First-principles data

Within r²SCAN molecular dynamics, one impact of a neutral 15 eV Ar atom on pristine TiN(100) (incident along the normal, aimed at a point 0.1 Å from the highest Ti atom, on a line that passes 0.10 Å from Ti 0.2 Å below the top and 0.10 Å from N 2.2 Å below the top, slab at 0 K) (remark: one trajectory, not a mean) is found to have a total kinetic energy of the atoms remaining at the end of the 214 fs trajectory of 4.88 eV, a potential energy change at the end of the simulation (214 fs) of 4.82 eV and a cumulative energy removed by heat-bath damping at the end of the run (t = 214 fs) of 2.81 eV.